Calculated properties

Co₂Ge₂Y in I4/mmm
functional: r²SCAN
V/N: 16 Å³/atom

Li₂Sn₂SrTe₄ in R-3m
functional: r²SCAN
density ρ: 5.07 g/cm^3
crystal binding energy relative to isolated atoms: 3.20 eV atom⁻¹

BaCdLa₂O₅ in I4/mcm
functional: r²SCAN
ΔHf: -2.9 eV atom⁻¹

B₄MgMn in Pbam
functional: HSE06
Heyd–Scuseria–Ernzerhof (HSE06) energy gap Eg: 0.31 eV